Computed values

According to harmonic transition-state theory on optB88-vdW//rev-vdW-DF2, *Ti(NH2)F2 → *Ti(NH)F2 + *H on the N/Ti-terminated TiN(100) facet (remark: the same calculation in rev-vdW-DF2 missed its lab check on barriers) has a log10 of the forward rate constant in s⁻¹ (200 °C) of 3.9, a log10 of the forward rate constant in s⁻¹ (300 °C) of 5.4, a log10 of the forward rate constant in s⁻¹ (400 °C) of 6.5 and a log10 of the backward rate constant in s⁻¹ (300 °C, per site at unit coverages) of 6.9.

According to transition-state theory on ωB97M-V//r²SCAN+rVV10 with a CCSD(T) cluster correction, the reaction O-SiMe3* + NH2 → O-SiMe2(CH2)* + NH3 (hydrogen abstraction by a radical; following O-H* + SiMe3(NMe2) → O-SiMe3* + HNMe2; the grafted Si is bonded to one O of the surface) on SiO2(101) surface (α-cristobalite) bearing 4.9 OH/nm² as single silanols (lateral cell area of 1.63 nm²) (remark: not checked against measurements; depends on whether the radical takes a hydrogen bond) has a log10 of the rate of crossing the barrier in s⁻¹ (from the gas at 1 Torr, per free site, 100 °C) of -2.2, a log10 of the rate of crossing the barrier in s⁻¹ (from the gas at 1 Torr, per free site, 200 °C) of -1.1, a log10 of the rate of crossing the barrier in s⁻¹ (from the gas at 1 Torr, per free site, 300 °C) of -0.3, a log10 of the rate of crossing the barrier in s⁻¹ (from the gas at 1 Torr, per free site, 400 °C) of 0.3, a log10 of the rate constant of crossing the barrier in s⁻¹ (from the adsorbed state, 100 °C) of 3.4 and a log10 of the rate constant of crossing the barrier in s⁻¹ (from the adsorbed state, 200 °C) of 5.5.

According to r²SCAN on r²SCAN+rVV10 geometries, an unsupported w-ZnO(11-20) film (P6_3mc, 10 cation layers) (double-sided H2O adsorption, 1 per side per 29 Å² cell) (remark: not checked against measurements; sensitive to the arrangement of H) has a magnitude of the difference between its faces' vacuum levels of 0.00 eV.

At the rev-vdW-DF2 level, Mo/N-terminated β-Mo2N(001) with adsorbed Mo(NH3) shows a net Bader charge on the adsorbate of 0.20 e, a work function change on adsorption (one adsorbate per 1.08 nm²) of -1.25 eV and a highest harmonic wavenumber of the adsorbate of 3433 cm-1.

At the r²SCAN+rVV10 level, a wurtzite Al0.67Sc0.33N(0001) thin-film capacitor with its top and bottom Al(111) electrodes shorted together (8 cation planes thick, ordered alloy with zigzag chains of the rarer cation, fcc Al strained to fit the film, abrupt single-domain model, with 1/3 N added for each outermost cation at its top interface, at the bottom electrode) (remark: this method missed its lab check; an electrode reconstructed; includes any change in the interface's bonding) shows a change in the electron barrier on polarization switching (pointing away from the electrode minus toward it) of -0.29 eV, a change in the electron barrier on polarization switching (pointing away from the electrode minus toward it, scaled to a thick film) of -0.29 eV and an effective screening length of -0.012 Å.

At the ωB97M-V//ωB97X-D3(BJ) level, the gas-phase dissociation GaF3(NHMe2)⁻ (in loosely held pieces) → GaF2(NHMe2) + F⁻ (remark: not checked against measurements) shows a dissociation energy at 0 K of 2.72 eV.

According to r²SCAN+rVV10, polar orthorhombic (Pca21) ZrO2 with Gd on 6.25% of the cation sites and compensating vacancies on 1.56% of the O sites ((001) film at 0% biaxial strain, one quasi-random Zr30Gd2O63 cell, lowest unconstrained path found for polarization reversal in 32 formula units) (remark: 4f levels left out) has a volume per cation site (at the transition state) of 34.39 Å³ and a calculated band gap (at the transition state) of 4.35 eV.

According to hybrid DFT (HSE06), Ir substituting for Si in 4H-CSi (lowest-energy configuration for each charge state) (remark: its two charges lie on unlike sites or axes; not checked against measurements) has a transition level above valence band (+1/0) of 1.75 eV, a pressure coefficient of the transition level's height above the valence band (+1/0) of 3 meV/GPa and a pressure coefficient of the transition level's depth below the conduction band (+1/0) of 0 meV/GPa.

At the DFT (r2SCAN) level, an In atom (with a share of the trapped electrons; neighbours O at 2.09, 2.27, 2.28 and 2.39 Å; nearest metal Zn at 2.77 Å; 1.59 Å from the defect) at an O vacancy (charge 0; the missing O was bonded to 1 In, 1 Ga and 2 Zn; nearest metals In at 1.6 Å, Zn at 1.8 Å, Ga at 2.3 Å, Zn at 2.8 Å and Ga at 3.4 Å) in a-InGaZnO4 cooled at a rate of 270 × 10¹² K/s (remark: such values missed their lab check, which had only other elements; a learned potential made the glass) shows a quadrupole coupling C_Q of ¹¹⁵In of -247 MHz and a field-gradient asymmetry η of 0.72.

At the DFT (r2SCAN) level, the fcc Cu(111)/N-terminated NaCl-type TiN(111) (3 atomic layers)/fcc Cu(111) stack (written from the bottom layer up, lattice-matched with 13:9:13 surface cells, strains up to 1%, close-packed rows misoriented by 14° at the lower interface and 14° at the upper, upper lead in the same crystal orientation as the lower) (remark: an idealized interface) shows an interlayer spacing (between the lower Cu and the TiN) of 1.60 Å, a shortest Cu-N distance (between the lower Cu and the TiN) of 1.86 Å and a shortest Cu-Ti distance (between the lower Cu and the TiN) of 2.72 Å.

At the harmonic transition-state theory on rev-vdW-DF2 level, the decomposition of *H2 to 2 *H over tetragonal MoSi2(112) with silicon termination (remark: this method missed its lab check on barriers) shows a log10 of the forward rate constant in s⁻¹ (200 °C) of 3.1, a log10 of the forward rate constant in s⁻¹ (300 °C) of 4.2, a log10 of the forward rate constant in s⁻¹ (400 °C) of 4.9, a log10 of the backward rate constant in s⁻¹ (300 °C, per site at unit coverages) of -0.9 and a log10 of the reaction probability per collision from the gas (300 °C) of -7.2.

At the DFT (r2SCAN) level, an In atom (neighbours O at 2.12, 2.18, 2.26, 2.27, 2.31 and 2.37 Å; nearest metal In at 3.26 Å; 5.87 Å from the defect) at an O vacancy holding one H (charge 0; as H on metal; the missing O was bonded to 2 In and 1 Ga; nearest metals Ga at 1.9 Å, In at 2.2 Å, In at 2.3 Å, In at 3.4 Å and In at 3.5 Å) in amorphous In-Ga oxide (In:Ga = 2:1) (remark: a learned potential made the glass; this form is never the stable one in HSE06) shows a net s spin on the atom (in its PAW sphere) of 0.002 electrons, a net p spin on the atom (in its PAW sphere) of 0.001 electrons and a net d spin on the atom (in its PAW sphere) of 0.000 electrons.

At the r²SCAN on r²SCAN+rVV10 geometries level, reacted NF3 (split into FN (on Ir) and 2 × F (on Ir)) on adsorbate-free Ir(111) (coverage = 0.98/nm2) (remark: other products may be lower) shows a work function with the adsorbate of 6.36 eV.

According to r²SCAN with HSE06 band edges, Bi substituting for Y in bixbyite O3Y2 (substitutional 8a site bonded to 6 O, mean bond length at the site 2.28 Å, chemical-potential limit that minimises the formation energy, μ_Bi − μ_Bi(elemental) = -1.66 eV, μ_Y − μ_Y(elemental) = -8.04 eV) (remark: not checked against measurements) has a formation energy with Fermi level at valence band top (charge +2) of -3.10 eV, a formation energy with Fermi level at valence band top (charge +1) of -1.32 eV, a formation energy with Fermi level at valence band top (charge 0) of 0.39 eV, a formation energy with Fermi level at valence band top (charge -1) of 5.16 eV, a formation energy with Fermi level at valence band top (charge -2) of 9.87 eV and a formation energy with Fermi level in mid gap of 0.39 eV.

At the B2GP-PLYP-D3(BJ)//ωB97X-D3(BJ) level, gaseous ZnMe(NEt2) (name: (diethylamido)(methyl)zinc) (remark: not checked against measurements) shows a vertical ionization energy of 7.40 eV and an adiabatic ionization energy of 7.19 eV.

According to r²SCAN+rVV10, bare In0.5Ga0.5As(110) (remark: the alloy is an ordered stand-in; a thin slab's edges, which may be those of its other face) has a valence band maximum relative to the vacuum level of -5.14 eV and a conduction band minimum relative to the vacuum level of -4.00 eV.

According to DFT (r2SCAN), F trapped at a vacancy in Ru in P63/mmc (F next to 3 Ru) has a vibrational energy ħω of F in the fixed host (lowest of three modes) of 30 meV, a vibrational energy ħω of F in the fixed host (middle of three modes) of 30 meV and a vibrational energy ħω of F in the fixed host (highest of three modes) of 37 meV.

At the r²SCAN-D4//ωB97X-D3(BJ) level, the gas-phase ion-pair formation e⁻ + GaMe2(NMe3) → GaMe(NMe3)⁺ + CH3⁻ + e⁻ (remark: not checked against measurements) shows a thermochemical threshold energy at 0 K of 8.04 eV.

At the DFT-PBEsol level, an ordered alloy with As on 1 of 8 N sites in AlN in P63mc (wurtzite structure, neutral Al8N7As cell of symmetry P3m1, in tension along [0001], other stresses relaxed) (remark: not checked against measurements; earlier instabilities weren't tested; the crystal gives way abruptly) shows an ideal tensile strength (first peak of the true stress) of 27.2 GPa and an engineering tensile strain at the peak stress of 12.2 %.

At the PBE0-D3(BJ)//ωB97X-D3(BJ) level, ion-pair production in the gas phase (e + BHCl → BCl⁺ + H⁻ + e) (remark: not checked against measurements) shows a thermochemical threshold energy at 0 K of 12.00 eV.

According to r²SCAN+rVV10, Pca2₁ Hf0.5Zr0.5O2 with 9.38% Zn on cation sites, compensated by vacancies on 4.69% of O sites (zero stress, one Zr15Hf14Zn3O61 special quasirandom structure (SQS)) (remark: not checked against measurements) has a mean optical permittivity of 4.79.

According to RPBE ΔSCF on r²SCAN+rVV10 geometries, a C atom (bonded to 2 C and N) of intact adsorbed aniline on bare NiAl(110) surface (coverage = 1.08/nm2) (remark: its lab check passed, but had no case like this) has a core-level C 1s binding energy (from the Fermi level, calibrated to one measured line) of 285.76 eV.

According to LAK, full-Heusler HfNi2Sn (structure optimized with r2SCAN) has a product ρλ of resistivity and mean free path (constant mean free path) of 14.3 ×10⁻¹⁶ Ω m².

At the ωB97M-V/SMD//B3LYP-D4 with no outer waters level, [TeF5]⁻ in aqueous solution (spin singlet, distorted square-pyramidal coordination) shows an intrinsic atomic orbital charge on Te of 2.32 e and a mean intrinsic atomic orbital charge per F ligand of -0.66 e.

At the DFT-PBEsol level, diffusion of hydrogen in bulk rhodium (remark: the same calculation in r2SCAN missed its lab check) shows an activation energy including any defect formation of 0.49 eV.

According to r²SCAN-D4//ωB97X-D3(BJ), the dissociative (e,2e) ionization of gas-phase RuF2(CO) to CO⁺ and neutral RuF2 (remark: not checked against measurements) has a thermochemical threshold energy at 0 K of 15.32 eV.

At the DFT (LDA) level, wurtzite AlN with Y on 8.33% of the cation sites ((0001) film at +3% biaxial strain, one quasi-random Al44Y4N48 cell) (remark: the same calculation in HSE06 missed its lab check) shows a calculated band gap (counting any defect levels) of 3.42 eV.

At the r²SCAN ΔSCF level, a Zn atom (with a share of the trapped electrons; neighbours O at 2.00, 2.01 and 2.06 Å; nearest metal Ga at 2.56 Å; 1.79 Å from the defect) at an O vacancy (charge 0; the missing O was bonded to 1 Ga and 3 Zn; nearest metals Zn at 1.5 Å, Ga at 1.7 Å, Zn at 1.8 Å, Zn at 2.5 Å and Ga at 3.3 Å) in amorphous ternary oxide containing gallium and zinc in a mole ratio of 1 to 1 (remark: not checked against measurements; a learned potential made the glass) shows a core-level Zn 2p binding-energy shift (relative to its element's mean in the defect-free film) of 0.29 eV.

At the r²SCAN+rVV10 level, the etch step (*Si)GeI3 → *SiI + GeI2(g) (GeI2 leaving) on Si(111), with one H on each top Si atom (1.15 nm² cell) (remark: its k-points omit Γ, so the gap may be too wide) shows a highest occupied level of the slab (before the step, relative to vacuum) of -5.56 eV, a lowest unoccupied level of the slab (before the step, relative to vacuum) of -4.14 eV and a highest occupied level of the slab (after the step, with any gaseous product gone, relative to vacuum) of -5.22 eV.

At the r²SCAN-D4//ωB97X-D3(BJ) level, the gas-phase dissociative electron attachment e⁻ + Al(vinyl)2 → Al(vinyl) + C2H3⁻ (remark: not checked against measurements) shows a thermochemical threshold energy at 0 K of 1.88 eV.

According to rev-vdW-DF2//r²SCAN+rVV10, the removal of one surface atom as H2O(g) on amorphous HfO2 with a starting OH coverage of 6.7 nm⁻² and an adsorbed HF loading of 5.0 nm⁻² (A = 1.20 nm² per surface cell) (remark: not checked against measurements; a rebuilt layer, which a real surface needn't reach; an upper bound; one patch of a glass that a learned potential made) has a removal energy (at the easiest site found, with any ligands taken from the surface) of 0.72 eV.

At the transition-state theory with Eckart tunneling on PBE0-D3(BJ)//ωB97X-D3(BJ) level, the gas-phase reaction Mo(MeCp)(CO)2(NO) + SiH(NH2)3 → MoH(CO)2(NO) + Si(NH2)3(cyclo[C(CH3)CHCHCHCH]) (second reactant: a molecular model of a hydride on nitride; surface modeled: silicon nitride) (remark: not checked against measurements; in ωB97M-V at 300 °C it's limited by the products' separation, so only an upper bound; another of the model's groups binds in the highest saddle, which may lie too low) shows a log10 of the rate constant in cm³ molecule⁻¹ s⁻¹ (100 °C, high-pressure limit) of -50.8, a log10 of the rate constant in cm³ molecule⁻¹ s⁻¹ (200 °C, high-pressure limit) of -41.7, a log10 of the rate constant in cm³ molecule⁻¹ s⁻¹ (300 °C, high-pressure limit) of -35.7 and a log10 of the rate constant in cm³ molecule⁻¹ s⁻¹ (400 °C, high-pressure limit) of -31.5.